Computed values

Within RPBE on r²SCAN geometries, Al substituting for C in dimolybdenum carbide (Mo2C) [Pbcn, orthorhombic] (remark: not checked against measurements) is found to have an E_sol(Al), μ_Al = E_bulk(Al), μC = E(diamond) of 4.80 eV.
O bound to the Au vacancy in purple plague (AuAl2) [Fm-3m, cubic] (oxygen absorbed from gaseous O2 at a site bordered by 3 Al, counting the cost of creating the vacancy by moving one Au to its elemental phase) was studied in PBEsol on rescaled r²SCAN geometries (remark: not checked against measurements), where its dissolution energy neglecting zero-point vibrations equals -0.73 eV and its ΔE_sol (with r2SCAN ZPE correction) equals -0.70 eV.
An interstitial S atom in titanium nitride (TiN) [Fm-3m, cubic] (lowest-energy site, S kicks out N and occupies its site, S coordinated by 6 Ti and 6 N, host N displaced off-lattice, S referenced to H2S with H2 as by-product) was studied in PBEsol on rescaled r²SCAN geometries (remark: not checked against measurements; the small cell strains the interstitial, raising its energy), where its dissolution energy neglecting zero-point vibrations equals 7.42 eV and its ΔE_sol (with r2SCAN ZPE correction) equals 7.37 eV.
Si substituting for C in tungsten carbide (WC) [P-6m2, hexagonal] was studied in optB86b-vdW on r²SCAN geometries (remark: not checked against measurements), where its E_sol(Si), μ_Si = E_bulk(Si), μC = E(diamond) equals 3.51 eV.
Within RPBE on r²SCAN geometries, Pd substituting for Al in nickel monoaluminide (NiAl) [Pm-3m, cubic] (remark: not checked against measurements) is found to have a heat of solution of palladium (references: bulk Pd and bulk Al) of 0.84 eV.
Within RPBE on r²SCAN geometries, Cu substituting for Ti in titanium silicon carbide (Ti3SiC2) [P6_3/mmc, hexagonal] (lowest-energy inequivalent site) (remark: not checked against measurements) is found to have a heat of solution of copper (references: bulk Cu and bulk Ti) of 3.59 eV.
One CH4 molecule in a-SiCN:H with 21 at.% H (modeled as Si46N32C26H28) (min.-energy site, 1 cell, d(center–nearest atom) = 2.46 Å in pristine glass, min. contact d(H···H) = 2.21 Å) was studied in rev-vdW-DF2 on r²SCAN+rVV10 geometries (remark: not checked against measurements; the glass is a bond-switching model; for the intact gas, which may also react with the glass), where its insertion energy (from the gas phase, negative when bound) equals -0.39 eV.
One H2O molecule in Sc2O3 (amorphous) (most stable site in a single supercell, center 1.94 Å from the nearest unperturbed host atom, shortest guest–host distance d(H–O) = 1.34 Å) was studied in PBE0-D3(BJ) on r²SCAN+rVV10 geometries (remark: not checked against measurements; a learned potential made the glass; for the intact gas, which may also react with the glass), where its insertion energy (from the gas phase, negative when bound) equals -0.12 eV.
One H2 molecule in sp²-bonded amorphous BN (most stable site in a single supercell, center 2.99 Å from the nearest unperturbed host atom, shortest guest–host distance d(H–B) = 2.95 Å) was studied in r²SCAN+rVV10 (remark: not checked against measurements; the glass is a bond-switching model; for the intact gas, which may also react with the glass), where its insertion energy (from the gas phase, negative when bound) equals -0.19 eV and its zero-point vibrational energy (ZPVE) correction to the solution energy equals 0.05 eV.
One Ne atom in Si4O5N2 (amorphous) (most stable site in a single supercell, center 2.79 Å from the nearest unperturbed host atom, shortest guest–host distance d(Ne–O) = 2.82 Å) was studied in r²SCAN+rVV10 (remark: not checked against measurements; a learned potential made the glass), where its insertion energy (from the gas phase, negative when bound) equals -0.15 eV and its zero-point vibrational energy (ZPVE) correction to the solution energy equals 0.01 eV.
Within r²SCAN+rVV10 on rescaled r²SCAN geometries, F trapped at a vacancy of N in Ti2N [P42/mnm] (F next to 6 Ti, including the vacancy's formation, F taken from HF with release of H2, removed N referred to the pure element) (remark: not checked against measurements) is found to have a dissolution energy neglecting zero-point vibrations of 3.79 eV and a ΔE_sol (with r2SCAN ZPE correction) of 3.74 eV.
an extra Ru atom in amorphous HfO2 (charge +4, Fermi level at mid-gap, mean over cells' lowest sites) was studied in r²SCAN+rVV10 on r²SCAN geometries (remark: not checked against measurements; a learned potential made the glass), where its E_sol vs. bulk Ru equals 4.23 eV and its solution energy relative to a free ruthenium atom equals -2.44 eV.